Calculated properties

Q: What does r2SCAN with HSE06 band edges give for N on O's site in GaO [P41212] (in the growth that favours it most) (remark: further charges may be stable)?
A: The defect formation energy at the valence band maximum (q = 0) is 2.38 eV and the defect formation energy at the valence band maximum (q = -1) is 4.06 eV.